DFT results

C12H8FeN4S2 (space group C2/c)
functional: r2SCAN+rVV10
average net Bader charge per Fe atom: 1.22 e
average net Bader charge per C atom: 0.25 e
average net Bader charge per N atom: -1.34 e
average net Bader charge per H atom: 0.09 e
average net Bader charge per S atom: 0.20 e

Mn13Ga9 (space group C2/m)
functional: r2SCAN
average net Bader charge per Mn atom: 0.30 e
average net Bader charge per Ga atom: -0.43 e

SnCoSc (space group #62)
functional: r2SCAN
average net Bader charge per Sc atom: 1.52 e
average net Bader charge per Co atom: -0.68 e
average net Bader charge per Sn atom: -0.84 e

LiZn2GaCl6 (space group C2/c)
functional: r2SCAN+rVV10
average net Bader charge per Li atom: 0.91 e
average net Bader charge per Zn atom: 1.19 e
average net Bader charge per Ga atom: 0.76 e
average net Bader charge per Cl atom: -0.68 e

RbBiH2F8 (space group P-1)
functional: r2SCAN+rVV10
average net Bader charge per Rb atom: 0.94 e
average net Bader charge per Bi atom: 3.02 e
average net Bader charge per H atom: 0.76 e
average net Bader charge per F atom: -0.68 e

Cs3CeF6 (space group Fm-3m)
functional: r2SCAN+U
average net Bader charge per Cs atom: 0.93 e
average net Bader charge per Ce atom: 2.27 e
average net Bader charge per F atom: -0.84 e

Zr4Zn3Al (space group P4/mmm)
functional: r2SCAN
average net Bader charge per Zr atom: 0.98 e
average net Bader charge per Zn atom: -1.03 e
average net Bader charge per Al atom: -0.83 e

Ta2Ru5As (space group Pbam)
functional: r2SCAN
average net Bader charge per Ta atom: 1.46 e
average net Bader charge per Ru atom: -0.54 e
average net Bader charge per As atom: -0.21 e

Ca3Pd6In2 (space group Im-3m)
functional: r2SCAN
average net Bader charge per Ca atom: 1.33 e
average net Bader charge per Pd atom: -0.71 e
average net Bader charge per In atom: 0.12 e

NbFeSb (space group F-43m)
functional: r2SCAN
average net Bader charge per Nb atom: 1.09 e
average net Bader charge per Fe atom: -0.69 e
average net Bader charge per Sb atom: -0.40 e

ScZr2NiAu2Al3 (space group Amm2)
functional: r2SCAN
average net Bader charge per Sc atom: 1.63 e
average net Bader charge per Zr atom: 1.62 e
average net Bader charge per Ni atom: -2.93 e
average net Bader charge per Au atom: -2.76 e
average net Bader charge per Al atom: 1.20 e

InZn<sub>2</sub>Mg<sub>8</sub> (space group #71)
functional: r2SCAN
average net Bader charge per Mg atom: 1.32 e
average net Bader charge per Zn atom: -3.40 e
average net Bader charge per In atom: -3.77 e